Compound; Space group; Case; Theory; Result
AlIn3PAsSb2; Cm, no. 8; -; MACE-MPA-0 (machine-learned potential); "longitudinal wave velocity of the polycrystalline aggregate 4.024 km s⁻¹; speed of sound (shear waves, polycrystal) 2.087 km s⁻¹; Debye temperature ΘD from the average sound velocity 223.4 K"
Cd5ZnTe2S2Se2; Cm, no. 8; -; hybrid DFT (HSE06); "density ρ 5.336 g cm⁻³; ⟨dNN⟩ 2.574 Å; lattice parameter a 22.60 Å; unit-cell edge length b 4.306 Å; lattice parameter c 7.067 Å; β angle of the conventional unit cell 90.47 deg"
Ir3Si; P4/mmm, no. 123; -; DFT-PBEsol; "directionally averaged resistivity–mean free path product 5.361 10⁻¹⁶ Ω m²; ρ0λ within the basal plane 5.221 10⁻¹⁶ Ω m²; c-axis resistivity–mean free path product 5.665 10⁻¹⁶ Ω m²; Poisson's ratio from the Hill-averaged bulk and shear moduli 0.338; longitudinal wave velocity of the polycrystalline aggregate 5.140 km s⁻¹; speed of sound (shear waves, polycrystal) 2.543 km s⁻¹"
CdMgSSe; P-4m2, no. 115; -; DFT (r2SCAN); lowest Γ-point phonon frequency excluding acoustic modes (imaginary reported as negative) 45.60 cm⁻¹
zinc gallate spinel; -; -0.5% strain applied along the [111] axis; OFR2; theoretical min. direct gap 2.759 eV
SnGeSi; P3m1, no. 156; ε_biax = -2% in the (0001) plane; hybrid DFT (HSE06); volume per atom 24.9 Å3/atom
La2AgIn3; P3m1, no. 156; 3 GPa; WC; theoretical band gap 0.00 eV
Ba3SrTa2O9; P-3m1, no. 164; under biaxial strain of +2.4% in the (10-10) plane, other dimensions fixed; DFT-PBEsol; "elastic strain energy 11.47 meV per atom; mean in-plane stress (negative in compression) 4.641 GPa"
Fr2MnI2Cl4; I4/mmm; -; PBEsol+SOC; magnetic moment per atom 0.34 Bohr magnetons per atom
Sr4Sb3AsH4; Cm, no. 8; -; hybrid DFT (HSE06); "hole effective mass mh* harmonically averaged over directions 0.243 mₑ; excess enthalpy over a mechanical mixture of P21/m SrAsH and P21/m SrSbH 9.852 meV per atom"
InGaBP3; P3m1, no. 156; -3% strain applied along the [0001] axis; DFT (LDA); theoretical band gap 0.19 eV
LiMgPdSn; F-43m, no. 216; -; OFR2; "average DOS within approximately ±0.2 eV of the Fermi level 0.269 states/eV per atom; avg. Fermi velocity vF 9.727 10⁵ m/s"